NaBaAlTeO$_{6}$ [F$\bar{4}$3m, cubic]
functional: r2SCAN
density: 5.84 g/cm³
energy above competing phases: 117 meV/atom
cohesive energy: 4.81 eV/atom